[r2SCAN ΔSCF on r2SCAN+rVV10 geometries] pristine copper (111) substrate, surface Cu atom (bonded to 9 Cu, and to N of the adsorbate; 0.2 Å above the adsorbate-free surface's top heavy atom) beside intact adsorbed BuNH2, coverage 1.14 per nm² (remark: its lab check passed, but had no case like this): Cu 2p3/2 BE (vs. EF, one-point calibration to experiment) = 932.51 eV, EB(Cu 2p3/2) − EB(substrate Cu 2p3/2) = -0.30 eV, Cu 2p3/2 initial-state shift vs. the substrate line = -0.20 eV, final-state (screening) contribution to the Cu 2p3/2 binding energy shift from the substrate line = -0.10 eV